DFT results

r2SCAN on r2SCAN+rVV10 geometries predicts that an F atom (bonded to Br; accepting 2 H bonds from O; one of 3 alike) of intact adsorbed BrF3 on hydroxylated α-Al2O3(0001), with 15.3 bridging OH per nm² (coverage 0.73 per nm²) has a net Bader charge of the fluorine atom in the ground state of -0.59 e and a spread of the F 1s initial-state shifts across like atoms (highest minus lowest) of 0.32 eV.

r2SCAN on r2SCAN+rVV10 geometries gives an F atom (bonded to Zr; one of 4 alike) of intact adsorbed ZrF4 on (101) surface of α-cristobalite SiO2 with a single-silanol density of 4.9 nm⁻² (surface coverage 0.61 nm⁻²) a net Bader charge of the fluorine atom in the ground state of -0.69 e, a final-state Bader charge of F, including the core-hole charge of 0.05 e, a gain in QTAIM electron population of the adsorbate due to the core hole (exaggerates the charge transfer) of 0.11 and a spread of the F 1s initial-state shifts across like atoms (highest minus lowest) of 0.14 eV.